Calculated properties

With r²SCAN, we obtain for a neutral vacancy on the zinc sublattice in MgTi₂Pd₄Zn (R3̄m, rhombohedral) (32-atom cell, chemical potentials of the pure elements) an energy of formation of 1.9 eV.

Calculations on a neutral zirconium-on-copper antisite defect in ZrCu₄Zn (F4̄3m, cubic) (24-atom cell, chemical potentials of the pure elements) with DFT-LDA yield an energy of formation of 2.3 eV.

With PET-OMat-S (machine-learned potential), we obtain for a neutral vacancy on the palladium sublattice (site 2 of 5) in VPd₁₄Al (P4/mmm, tetragonal) (32-atom cell, chemical potentials of the pure elements) an energy of formation of 1.2 eV.

With r²SCAN, we obtain for a neutral vacancy on the germanium sublattice (site 2 of 3) in La₂NiAu₃Ge₄ (P4̄m2, tetragonal) (30-atom cell, chemical potentials of the pure elements) an energy of formation of 0.3 eV.

With r²SCAN+D3(BJ)-ATM, we obtain for a neutral Al-on-In antisite in InAl3PAs3 (P3m1) (32-atom cell, from the pure elements) an energy of formation of -0.8 eV.

Calculations on a neutral vacancy on the platinum sublattice in CaPt₄Ag (F4̄3m, cubic) (24-atom cell, chemical potentials of the pure elements) with PET-OMat-S (machine-learned potential) yield an energy of formation of 1.6 eV.

Calculations on a neutral arsenic-on-antimony antisite defect (site 3 of 3) in Ga₆AlAs₄Sb₃ (P1, triclinic) (28-atom cell, chemical potentials of the pure elements) with r²SCAN yield an energy of formation of -0.4 eV.

With r²SCAN+D3(BJ), we obtain for a neutral carbon interstitial defect in Ta₃S₂ (I4/mmm, tetragonal) (25-atom cell, chemical potentials of the pure elements) an energy of formation of 1.9 eV.

Calculations on a neutral vacancy on the tellurium sublattice (next to 2 Mo and 1 W) in WMo₃S₄Te₄ (Pmm2, orthorhombic) (24-atom cell, chemical potentials of the pure elements) with MACE-MPA-0 (machine-learned potential) (remark: doubtful: it includes the strain energy of another functional's geometry) yield an energy of formation of 2.0 eV.

Calculations on a neutral vacancy on the sulfur sublattice in CaLaCuSSe₂ (Cmcm, orthorhombic) (36-atom cell, chemical potentials of the pure elements) with r²SCAN yield an energy of formation of 4.6 eV.

With SevenNet-l3i5 (machine-learned potential), we obtain for a neutral vacancy on the aluminum sublattice (site 2 of 3) in Ga₃Al₄BN₈ (Cm, monoclinic) (32-atom cell, chemical potentials of the pure elements) an energy of formation of 8.4 eV.

Calculations on a neutral Zn vacancy (site 2 of 2) in MgZn3Si2O8 (C2) (28-atom cell, from the pure elements) with r²SCAN yield an energy of formation of 7.2 eV.

With MACE-MPA-0 (machine-learned potential), we obtain for a neutral vacancy on the carbon sublattice (next to 3 Mo and 3 Ti) in Ti₂ZrMoC₄ (R3m, rhombohedral) (32-atom cell, chemical potentials of the pure elements) an energy of formation of -0.4 eV.

With GGA-PBEsol, we obtain for a neutral As vacancy (site 3 of 3) in La2RuPt3As4 (P-4m2) (30-atom cell, from the pure elements) an energy of formation of 3.5 eV.

With GGA-PBEsol, we obtain for a neutral zirconium-on-palladium antisite defect in ZrIrPdAl (F4̄3m, cubic) (32-atom cell, chemical potentials of the pure elements) an energy of formation of 1.1 eV.

Calculations on a neutral native copper interstitial in Zr₃NiCu₂Al₃ (P31m, trigonal) (27-atom cell, chemical potentials of the pure elements) with GGA-PBEsol yield an energy of formation of 2.7 eV.

Calculations on a neutral manganese-on-actinium antisite defect in Ac₂ZnMnO₆ (C2/m, monoclinic) (30-atom cell, chemical potentials of the pure elements) with HSE (remark: doubtful: it includes the strain energy of another functional's geometry) yield an energy of formation of 6.1 eV.

Calculations on a neutral Au-on-Pd antisite (site 2 of 2) in Sr8Pd5Au (I-4) (28-atom cell, from the pure elements) with HSE (remark: doubtful: it includes the strain energy of another functional's geometry) yield an energy of formation of 0.1 eV.

Calculations on a neutral vacancy on the palladium sublattice (5-fold site) in Ba₂CaPd₃Bi₄ (P4̄m2, tetragonal) (30-atom cell, chemical potentials of the pure elements) with DFT-LDA (remark: doubtful: it includes the strain energy of another functional's geometry) yield an energy of formation of 0.9 eV.

Calculations on a neutral Si vacancy (site 1 of 4) in Sn4Si4C5Ge3 (P1) (32-atom cell, from the pure elements) with GGA-PBEsol yield an energy of formation of -0.6 eV.

Calculations on a neutral gallium-on-tin antisite defect in Fe₃GaSn₂ (P6/mmm, hexagonal) (36-atom cell, chemical potentials of the pure elements) with GGA-PBEsol yield an energy of formation of -0.1 eV.

Calculations on a neutral vacancy on the titanium sublattice in Ba₃NbTi₂O₉ (P3̄m1, trigonal) (30-atom cell, chemical potentials of the pure elements) with r²SCAN yield an energy of formation of 10.6 eV.

Calculations on a neutral O interstitial in RbFeGaF6 (P312) (27-atom cell, from the pure elements) with GGA-PBEsol yield an energy of formation of -1.5 eV.

Calculations on a neutral vacancy on the aluminum sublattice (site 5 of 6) in GaAl₆N₃P₄ (R3m, rhombohedral) (42-atom cell, chemical potentials of the pure elements) with SCAN+rVV10 (remark: doubtful: it includes the strain energy of another functional's geometry) yield an energy of formation of 3.6 eV.

Calculations on a neutral vacancy on the carbon sublattice (site 4 of 8) in ZrSiC₂ (P3m1, trigonal) (48-atom cell, chemical potentials of the pure elements) with GGA-PBEsol yield an energy of formation of 1.3 eV.

With r²SCAN+rVV10, we obtain for a neutral P vacancy (site 6 of 8) in InGa2Al5P8 (Pm) (32-atom cell, from the pure elements) an energy of formation of 4.7 eV.

Calculations on a neutral Ga vacancy in GaAl3P2As2 (R3m) (32-atom cell, from the pure elements) with HSE (remark: doubtful: it includes the strain energy of another functional's geometry) yield an energy of formation of 5.2 eV.

With GGA-PBEsol, we obtain for a neutral vacancy on the yttrium sublattice in YLuSc₂O₆ (R3, rhombohedral) (40-atom cell, chemical potentials of the pure elements) an energy of formation of 13.2 eV.

Calculations on a neutral vacancy on the sulfur sublattice (site 3 of 3) in Ge₆S₃SeTe₂ (Pm, monoclinic) (24-atom cell, chemical potentials of the pure elements) with GGA-PBEsol yield an energy of formation of 2.2 eV.

With r²SCAN, we obtain for a neutral Sr vacancy (site 2 of 4) in Sr10Bi4O3 (I4/mmm) (34-atom cell, from the pure elements) an energy of formation of -0.9 eV.

With r²SCAN+SOC, we obtain for a neutral native fluorine interstitial in Sr₅Pb₃F (Fmmm, orthorhombic) (36-atom cell, chemical potentials of the pure elements) (remark: doubtful: it includes the strain energy of another functional's geometry) an energy of formation of -4.9 eV.

With HSE, we obtain for a neutral vacancy on the nitrogen sublattice (next to 3 Ca, 1 Ge and 2 Sn) in Ca₄Sn₃GeN₈ (R3̄m, rhombohedral) (32-atom cell, chemical potentials of the pure elements) (remark: doubtful: it includes the strain energy of another functional's geometry) an energy of formation of 2.5 eV.